Within MVS, a neutral O interstitial in MgIrP in P31m (27-atom cell) is found to have a density of states within about 0.4 eV of the Fermi level of 0.200 states/eV per atom.
Ta2O5 in Pmmn was studied in DD-RSH-CAM, where its calculated widest gap near the Fermi level equals 4.995 eV and its calculated gap between filled and empty levels equals 4.995 eV. In the lab, Ta2O5 (phase not stated) shows a band gap of 4.2 eV (300 K).
ZnGeN2(11-20) in R3m (slab thickness = 8.0 Å) was studied in r²SCAN, where its calculated smallest direct gap equals 0.596 eV. Experiment gives bulk ZnGeN2 (Pna21) a band gap of 3.2 eV.
The (10-10) surface of ScZr2N3 in P-3m1 (8.3 Å film) was studied in r²SCAN, where its density of states within about 0.2 eV of the Fermi level equals 0.412 states/eV per atom.
MgZrRhIn in F-43m was studied in HSE06 (remark: doubtful: it includes the strain energy of another functional's geometry), where its formation energy equals -0.6 eV per atom.
Within HSEsol, AuKSe(010) in Cmcm (slab thickness = 12.2 Å) is found to have an ionization potential of 4.9 eV.
Within r²SCAN, Sn2ZnBa(001) in Cmcm (slab thickness = 7.1 Å) is found to have a mean distance to the nearest neighbour of 2.969 Å, a distance between the film's outermost nuclei of 5.117 Å and a shortest distance between two atoms of 2.693 Å.
Within r²SCAN+D3(BJ), a two-dimensional crystal of ScOCl in Pmmn (2-layer stack) is found to have a mean electron effective mass of 1.25 electron masses.
Within GGA-PBEsol, bismuth on the selenium site (Bi_Se) in rock salt MgSe in Fm-3m (1 of 27 replaced) is found to have a net spin moment of the cell of 1 μB and a largest spin moment on one atom of 0.288 μB.
Within rVV10, a sheet of VSe2 in R3m (1 layer) is found to have a formation energy of -0.6 eV per atom.
RuCoEuSi2 in I-4m2 was studied in GGA-PBEsol, where its volume equals 16 Å³ per atom.
MoNaKO2F4(100) in P4/nmm (slab thickness = 12.0 Å) was studied in GGA-PBEsol (remark: doubtful: the cells may differ in a second way, such as a distortion that only some of them made, so their differences needn't come from the stated change), where its ionization potential equals 7.1 eV.
S substituting for O (next to 2 Ta) in Ba3Ta2TiO9 in P-3m1 (1 in 27) was studied in r²SCAN+D3(BJ), where its density of states within about 0.4 eV of the Fermi level equals 0.252 states/eV per atom.
Within r²SCAN, the (001) surface of Zr3Sn in Cmcm (7.7 Å film) is found to have a surface energy of 1.6 J/m².
Within HSE06, Ca substituting for Ba in Ba2LaPd4Sn3 in C222 (1 in 6) is found to have a density of states within about 0.4 eV of the Fermi level of 0.455 states/eV per atom.
Within optB88-vdW, neutral antisite indium on the aluminum sublattice (In_Al) in AlInAsSb in P3m1 (36-site supercell, all Δμ = 0 relative to the elemental phases) (remark: doubtful: it includes the strain energy of another functional's geometry) is found to have a formation energy of 0.7 eV.
PdIr2Cr(11-20) in R-3m (slab thickness = 8.0 Å) was studied in GGA-PBEsol, where its surface energy equals 2.9 J/m².
Within GGA-PBEsol, beta-CuRbC2(110) (slab thickness = 6.3 Å) is found to have an ionization potential of 4.5 eV.
Within r²SCAN+rVV10, Au3Ni2Ti3 in P-62m is found to have a density of states within about 0.4 eV of the Fermi level of 0.779 states/eV per atom.
A (100) surface slab of Rh2Zr (thickness ≈ 11 Å, Ru substituted for the outermost Rh) was studied in GGA-PBEsol, where its mean distance to the nearest neighbour equals 2.640 Å, its height between the outermost atoms equals 9.632 Å and its distance from a replaced site to the nearest atom of the rest of the film equals 2.564 Å.
Titanium on the niobium site (Ti_Nb) (site 2 of 2) in α-Nb2C in Pnma (1 of 16 replaced) was studied in HSE06, where its substitution energy equals 0.1 eV.
Within PBEsol+SOC, TaWVC3 in P3m1 is found to have a density of states within about 0.4 eV of the Fermi level of 0.494 states/eV per atom.
CuAg4(100) in Cmcm (slab thickness = 7.9 Å) was studied in HSEsol, where its work function equals 4.1 eV.
A sheet of Mo2Se3Te in C2/m (1 layer) was studied in vdW-DF-cx (remark: doubtful: it includes the strain energy of another functional's geometry), where its formation energy equals -0.5 eV per atom.